Simulation summary

With r²SCANh, we obtain for Ba$_{24}$Ge$_7$WO$_{40}$ (I$\bar{4}$m2, no. 119) an E$_f$ of -2.71 eV/atom.
With the study of a defect (r²SCAN+rVV10, against HSE06's band edges), we obtain for a Bi atom occupying a Te lattice site in ordered ZnTe$_{0.8}$Se$_{0.2}$ (P3m1, no. 156) a defect formation enthalpy at mid-gap E$_F$ under the growth conditions most favourable to the defect of 1.14 eV.
With r²SCAN+rVV10, we obtain for Hg$_2$ZnTe$_3$(132) surface (Imm2, no. 44) a surface formation energy of 0.31 J m⁻².
With r²SCAN, we obtain for Hf$_6$In$_2$N (Fm$\bar{3}$m, no. 225) a weighted surface energy of the Wulff shape of 1.68 J m⁻², a percentage of total facet area from the dominant form in the equilibrium morphology of 62 %, a flatness of the Wulff construction of 1, an elongation of the Wulff polyhedron of 1, a sphericity (Wulff construction) of 0.93 and an energy of formation for a particle 5 nanometres in size of -0.282 eV/atom.
With HSE06, we obtain for Ba$_3$Al$_3$N$_5$ (P$\bar{1}$, no. 2) a theoretical energy band gap of 2.80 eV.
Calculations on KSbSe2 (P-1) with derived from HSE06, and from the study of doping limits (r²SCAN+rVV10, against HSE06's band edges) yield an energy difference between the n-type and p-type doping limits of 1.20 eV.
With r²SCAN+rVV10, we obtain for AgCdGaTe$_3$ (C222, no. 21) a magnetic moment per atom of 0.00 Bohr magnetons per atom.
With the study of adsorption in HSE06+D4 (starting from r²SCAN+rVV10's structures), we obtain for AgSbTe(100) surface (C2/m, no. 12) a HSE06+D4 adsorption energy of hydrogen of 0.71 eV, a HSE06+D4 adsorption energy of chlorine of 0.02 eV and a ΔE_H* − ΔE_Cl* at the HSE06-D4 level of 0.69 eV.
With r²SCAN, we obtain for cubic perovskite SrFeO3 (Pm-3m) an average volume per atom of 11.2 Å³/atom.
Calculations on V$_3$Si$_2$(111) surface (P4/mbm, no. 127) with PBEsol yield an electron work function of 4.56 eV.
Calculations on CuSe$_6$Br$_2$ (P$\bar{1}$, no. 2) with r²SCAN yield an average volume per atom of 27.5 Å³/atom.
Calculations on Al$_2$Te$_5$ (C2/m, no. 12) with r²SCAN+rVV10 yield a modulus of elasticity in shear of 13 GPa and an E-modulus of 33 GPa.